DFT results

Q: What does r2SCAN molecular dynamics give for the recoil ejection of HfF2 from the surface of monoclinic HfO2(001) fluorinated with 7.6 bridging F/nm² (kick along the outward normal to the group HfF2 as a whole with ligands that it shared with its neighbours, which has 4 Hf-O and 2 F-Hf bonds to the surface and whose Hf lies 1.13 Å below the highest atom, 1.06 nm² cell at 0 K, one trajectory after a recoil of 15.49 eV, the departing fragment being the kicked atoms with any ligands that hung on them, less any that have broken away) (remark: may be off, as the trajectory didn't conserve energy well)?
A: The departing fragment's kinetic energy normal to the surface at 15.17 fs is 12.99 eV, the departing fragment's kinetic energy normal to the surface at 31.34 fs is 9.92 eV, the departing fragment's kinetic energy normal to the surface at 49.08 fs is 7.64 eV, the departing fragment's kinetic energy normal to the surface at 70.08 fs is 5.34 eV, the departing fragment's kinetic energy normal to the surface at 94.08 fs is 3.01 eV and the departing fragment's kinetic energy normal to the surface at 127.39 fs is 2.06 eV.